Calculated properties

1. hexagonal Nb₂W₅C₄O₂N₂ in P6₃/mmc, hexagonal, (101̄3) facet: r2SCAN (remark: perhaps lowered by a distortion) surface energy 2.82 J/m2
2. monoclinic MoB₂O₆ in P2/c, monoclinic, (010) facet: r2SCAN+U+rVV10 surface energy 0.32 J/m2
3. orthorhombic ordered Mg₀.₅Zn₀.₅O in Pna2₁, orthorhombic, (320) facet: r2SCAN surface energy 1.36 J/m2
4. monoclinic Ag₂GeTe₃ in Cc, monoclinic, (201̄) facet: r2SCAN+rVV10 (remark: may be polar) surface energy 0.50 J/m2
5. Rb2Co3Ga13 in Amm2, (010) surface: r2SCAN+rVV10 surface energy 0.98 J/m2
6. orthorhombic Hf₈N in Pnnm, orthorhombic, (101) facet: r2SCAN surface energy 2.31 J/m2
7. tetragonal AgCd₂GaTe₄ in I4̄2m, tetragonal, (001) facet: r2SCAN+rVV10 surface energy 0.45 J/m2
8. cubic Cr₃Be₃C in Fd3̄m, cubic, (311) facet: r2SCAN surface energy 2.83 J/m2